Simulation summary

Q: What does HSE12s give for Rh8IrRuV2 (space group C2/m, #12) (+1.2% [100]/[010] shear strain)?
A: The calculated band gap is 0.00 eV.